Crystal	Symmetry	Functional	400–700 nm absorption cross section per volume of a sphere in water in the small-particle limit [μm²/μm³]	700–1350 nm absorption cross section per volume of a sphere in water in the small-particle limit [μm²/μm³]
Ba4Bi3ZnO12	Im-3m	r²SCAN	7.2	7.5
LaNi2Si	P63/mmc	r²SCAN	20	6.5
PdV2Se6	C2/m	r2SCAN+rVV10	10	3.7
MnFeGe	P-62m	r²SCAN	15	3.7
LaNi4Al	Cmmm	r²SCAN	19	4.2
Au8Zn2Sn	C2/m	r²SCAN	18	2.6
LaMgPtZn2	Imm2	r²SCAN	23	4.2
Nb3V4Sn2	P-3m1	r²SCAN	8.2	3.6
BaCa5Ag6	Cmmm	r²SCAN	36	10
Sc3NiPd2	P4/mmm	r²SCAN	27	7.7
Zr4Zn	I4/m	r²SCAN	14	3.7
VMnRuAl	F-43m	r²SCAN	8.7	3.2